Calculated properties

ordered In0.2Ga0.8P0.8Sb0.2 (space group Cm) by r²SCAN => atomic volume 23 Å3/atom
ordered HfCuGe0.5Si0.5Sb (space group P-4m2) by PET-OMat-S (machine-learned potential) => atomic volume 18 Å3/atom